formula; symmetry; case; method; remark; result
AlB₃N₄; Amm2, no. 38; -; optB86b-vdW; doubtful; hole effective mass (harmonic mean over directions) 1.345 m₀
Rb₂As₃; Fmmm, no. 69; -; PET-OMat-S (machine-learned potential); -; formation energy per atom -0.41 eV atom⁻¹
IrCu; C2/m; -; r²SCAN+D3(BJ); -; density of electronic states g(E) within roughly 0.2 eV on either side of the Fermi level 1.200 states/eV per atom
PbTi2SnO6; P4/mmm; -; DFT (PBE); -; calculated energy band gap 1.29 eV
SnSSe; P3m1, no. 156; P3m1 order with 10% unlike pairs; r²SCAN+D3(BJ); -; cell volume per atom 24.6 A^3/atom
Ti₃La₂K₂O₁₀; I4/mmm, no. 139; -; MACE-MPA-0 (machine-learned potential); -; cell volume per atom 13.6 A^3/atom
Te₂MoO₉; Cmmm, no. 65; -; DFT (PBEsol); -; conduction-band effective mass 0.36 m₀
InZn₂Li₂Sb; R3m, no. 160; -; MACE-MPA-0 (machine-learned potential); -; lowest zone-center optical phonon frequency (negative if imaginary) -26.25 cm⁻¹